{"formula": "HO2⁻-induced Ge–Si scission in Ge(SiH3)(OH)2-SiH3 (a cluster mimicking SiGe) in aqueous medium via a pathway that preserves the reagent's O–O bond", "case": "3 additional explicit water molecules, 1 M etchant, associative mechanism", "xc": "LC-ωPBE-D3(BJ)/SMD//B3LYP-D4", "remark": "this method missed its lab check", "Gibbs free energy of the reactant complex relative to the separated reactants at 25 °C [kJ mol⁻¹]": 8.6, "ΔG_IM relative to the sum of the isolated reactants (adduct intermediate, T = 25 °C) [kJ mol⁻¹]": 20.5, "Gibbs free energy of TS2 (Ge–Si bond cleavage with H transfer) relative to the separated reactants at 25 °C [kJ mol⁻¹]": 101.4, "free energy of the product complex with respect to the isolated reactants at 25 °C [kJ mol⁻¹]": -6.0}
{"formula": "the aqueous cleavage of the Si-O bond of Si(OH)-O at a bridgehead of the cage Si(OSiH2O)3SiH (a cluster model of SiO2) by acid hydrolysis with H3O⁺", "case": "3 further explicit waters, etchant at 1 mol/L, associative path", "xc": "ωB97M-V/C-PCM//B3LYP-D4", "remark": "this method missed its lab check; probably too high, as the hydronium must stay beside the bond", "Gibbs free energy of the reactant complex relative to the separated reactants at 25 °C [kJ mol⁻¹]": 49.2, "Gibbs free energy of the first transition state (Si-O bond formation and H transfer) relative to the separated reactants at 25 °C [kJ mol⁻¹]": 94.0, "G(first intermediate, adduct) − G(separated reactants) at 25 °C [kJ mol⁻¹]": 95.1, "Gibbs free energy of the second transition state (H transfer) relative to the separated reactants at 25 °C [kJ mol⁻¹]": 94.2, "relative Gibbs energy of the adduct INT2 (25 °C, separated reactants as zero) [kJ mol⁻¹]": 84.8, "ΔG(TS3, Si–O cleavage + H transfer) vs. separated reactants at 25 °C [kJ mol⁻¹]": 95.7}
{"formula": "H3PO4-mediated hydrolytic Si-O cleavage of SiF3-OB(OH)2 (a cluster representing borosilicate glass) in water", "case": "3 additional explicit water molecules, 1 M etchant, associative mechanism", "xc": "r²SCAN-D4/SMD//B3LYP-D4", "remark": "this method missed its lab check", "Gibbs free energy of the reactant complex relative to the separated reactants at 25 °C [kJ mol⁻¹]": 15.1, "Gibbs energy of activation Δ‡G for TS1 measured from the isolated reactants (formation of the Si-O bond, 25 °C) [kJ mol⁻¹]": 28.1, "G(first intermediate, adduct) − G(separated reactants) at 25 °C [kJ mol⁻¹]": 11.5, "relative Gibbs energy of the adduct INT2 (25 °C, separated reactants as zero) [kJ mol⁻¹]": -0.3, "relative free energy ΔG of the adduct INT3 at 25 °C with the separated reactants as reference [kJ mol⁻¹]": 31.1, "ΔG(TS4) vs. separated reactants (Si–O cleavage, 25 °C) [kJ mol⁻¹]": 34.4}
{"formula": "Ge-Ge bond cleavage by F⁻ in the germanium cluster model Ge(GeH3)2F-GeH3 in water", "case": "3 additional explicit water molecules, 1 M etchant, associative mechanism", "xc": "LC-ωPBE-D3(BJ)/SMD//B3LYP-D4", "remark": "this method missed its lab check", "Gibbs free energy of the reactant complex relative to the separated reactants at 25 °C [kJ mol⁻¹]": 37.0, "G(first intermediate, adduct) − G(separated reactants) at 25 °C [kJ mol⁻¹]": 17.5, "G_rel of intermediate 2 after bond scission and attachment of a new group to the center (25 °C, reference: separated reactants) [kJ mol⁻¹]": 137.9, "Gibbs free energy of TS3 (H transfer) relative to the separated reactants at 25 °C [kJ mol⁻¹]": 148.0, "free energy of the product complex with respect to the isolated reactants at 25 °C [kJ mol⁻¹]": 32.2}
{"formula": "hydrolytic Si–N scission mediated by aqueous NH3 in a SiF3-NHSiH3 cluster representing silicon nitride", "case": "3 additional explicit water molecules, 1 M etchant, associative mechanism", "xc": "LC-ωPBE-D3(BJ)/SMD//B3LYP-D4", "remark": "this method missed its lab check", "Gibbs free energy of the reactant complex relative to the separated reactants at 25 °C [kJ mol⁻¹]": 25.9, "G(first intermediate, adduct) − G(separated reactants) at 25 °C [kJ mol⁻¹]": 5.6, "relative Gibbs energy of the adduct INT2 (25 °C, separated reactants as zero) [kJ mol⁻¹]": -42.1, "Gibbs free energy of TS3 (H transfer) relative to the separated reactants at 25 °C [kJ mol⁻¹]": -11.0, "relative free energy ΔG of the adduct INT3 at 25 °C with the separated reactants as reference [kJ mol⁻¹]": -17.4, "ΔG for forming the fourth intermediate, an adduct, from the isolated reactants at 25 °C [kJ mol⁻¹]": -13.8}
{"formula": "aqueous SiF3-OSi(OH)3 + OH⁻ reaction (Si–O cleavage, SiO2 cluster model)", "case": "3 additional explicit water molecules, 1 M etchant, associative mechanism", "xc": "ωB97M-V/SMD//B3LYP-D4", "remark": "this method missed its lab check", "Gibbs free energy of the reactant complex relative to the separated reactants at 25 °C [kJ mol⁻¹]": -23.6, "G(first intermediate, adduct) − G(separated reactants) at 25 °C [kJ mol⁻¹]": -90.8, "ΔG_TS2 relative to the free reactants (Si-O bond forming, T = 25 °C) [kJ mol⁻¹]": -52.2, "relative Gibbs energy of the adduct INT2 (25 °C, separated reactants as zero) [kJ mol⁻¹]": -61.1, "free energy of TS3 with respect to the isolated reactants at 25 °C for Si–O bond cleavage with 3 hydrogen transfers [kJ mol⁻¹]": -20.9, "free energy of the product complex with respect to the isolated reactants at 25 °C [kJ mol⁻¹]": -80.7}
{"formula": "Si-O bond breaking by F⁻(aq) in a cluster model of hydrogen silsesquioxane (SiH2(OSiH3)-OSiH3)", "case": "3 additional explicit water molecules, 1 M etchant, associative mechanism", "xc": "DLPNO-CCSD(T)/CBS//B3LYP-D4 plus ωB97M-V/SMD solvation", "remark": "this method missed its lab check", "Gibbs free energy of the reactant complex relative to the separated reactants at 25 °C [kJ mol⁻¹]": 48.3, "ΔG_IM relative to the sum of the isolated reactants (adduct intermediate, T = 25 °C) [kJ mol⁻¹]": 27.6, "free energy of the product complex with respect to the isolated reactants at 25 °C [kJ mol⁻¹]": 41.6}
{"formula": "reaction Ge(GeH3)(OH)2-GeH3 + NH2O⁻ (Ge-Ge cleavage, aqueous, Ge cluster model)", "case": "3 additional explicit water molecules, 1 M etchant, associative mechanism", "xc": "LC-ωPBE-D3(BJ)/SMD//B3LYP-D4", "remark": "this method missed its lab check", "Gibbs free energy of the reactant complex relative to the separated reactants at 25 °C [kJ mol⁻¹]": -2.6, "G(first intermediate, adduct) − G(separated reactants) at 25 °C [kJ mol⁻¹]": 14.3, "relative Gibbs energy of TS2 (Ge-Ge cleavage, 25 °C, separated reactants = 0) [kJ mol⁻¹]": 67.6, "G_rel of intermediate 2 after bond scission and attachment of a new group to the center (25 °C, reference: separated reactants) [kJ mol⁻¹]": 58.0, "Gibbs free energy of TS3 (H transfer) relative to the separated reactants at 25 °C [kJ mol⁻¹]": 79.5, "free energy of the product complex with respect to the isolated reactants at 25 °C [kJ mol⁻¹]": 0.9}
{"formula": "the aqueous oxidation of the Si-Si bond of Si(OH)3-SiH3 (a cluster model of silicon) by peracetic acid with HF", "case": "3 further explicit waters, etchant at 1 mol/L, its parts already together, multistep oxidation", "xc": "r²SCAN-D4/SMD//B3LYP-D4", "remark": "this method missed its lab check", "Gibbs free energy of the reactant complex relative to the separated reactants at 25 °C [kJ mol⁻¹]": 9.4, "Gibbs free energy of the first transition state (Si-O bond formation and 2 H transfers) relative to the separated reactants at 25 °C [kJ mol⁻¹]": 56.4, "ΔG_IM relative to the sum of the isolated reactants (adduct intermediate, T = 25 °C) [kJ mol⁻¹]": 53.8, "TS2 free energy relative to the sum of the isolated reactants (Si-O forms as Si-Si and O-O break with H transfer, T = 25 °C) [kJ mol⁻¹]": 41.2, "free energy of the product complex with respect to the isolated reactants at 25 °C [kJ mol⁻¹]": -527.1}
{"formula": "Ge–O bond-breaking reaction in acid hydrolysis of SiGe oxide with H3O⁺(aq), modeled by the GeF3-OSiH3 cluster", "case": "3 further explicit waters, etchant at 1 mol/L", "xc": "ωB97M-V/SMD//B3LYP-D4", "remark": "this method missed its lab check", "Gibbs free energy of the reactant complex relative to the separated reactants at 25 °C [kJ mol⁻¹]": 42.6, "free energy of the product complex with respect to the isolated reactants at 25 °C [kJ mol⁻¹]": -4.6}
{"formula": "reaction SiH2F-SiH3 + F⁻ (Si-Si cleavage, aqueous, Si cluster model)", "case": "3 additional explicit water molecules, 1 M etchant, associative mechanism", "xc": "LC-ωPBE-D3(BJ)/SMD//B3LYP-D4", "remark": "this method missed its lab check", "Gibbs free energy of the reactant complex relative to the separated reactants at 25 °C [kJ mol⁻¹]": 29.2, "G(first intermediate, adduct) − G(separated reactants) at 25 °C [kJ mol⁻¹]": 4.7, "relative Gibbs energy of TS2 (Si-Si cleavage, 25 °C, separated reactants = 0) [kJ mol⁻¹]": 79.9, "G_rel of intermediate 2 after bond scission and attachment of a new group to the center (25 °C, reference: separated reactants) [kJ mol⁻¹]": 74.2, "G_rel of intermediate 3 (bond cleaved, new substituent on the central atom, 25 °C, zero at isolated reactants) [kJ mol⁻¹]": 68.9, "G_rel of the 4th TS (2 hydrogen transfers, 25 °C, zero at separated reactants) [kJ mol⁻¹]": 67.9}
{"formula": "aqueous SiF3-OSi(OH)3 + H3PO4 + H3O⁺ reaction (Si–O cleavage, SiO2 cluster model)", "case": "3 additional explicit water molecules, 1 M preassociated etchant, associative pathway", "xc": "ωB97M-V/C-PCM//B3LYP-D4", "remark": "this method missed its lab check", "Gibbs free energy of the reactant complex relative to the separated reactants at 25 °C [kJ mol⁻¹]": 24.9, "G(first intermediate, adduct) − G(separated reactants) at 25 °C [kJ mol⁻¹]": 27.9, "relative Gibbs energy of the adduct INT2 (25 °C, separated reactants as zero) [kJ mol⁻¹]": 64.9, "relative free energy ΔG of the adduct INT3 at 25 °C with the separated reactants as reference [kJ mol⁻¹]": 56.0, "ΔG(TS4) vs. separated reactants (Si–O cleavage, 25 °C) [kJ mol⁻¹]": 56.2, "free energy of the product complex with respect to the isolated reactants at 25 °C [kJ mol⁻¹]": 30.3}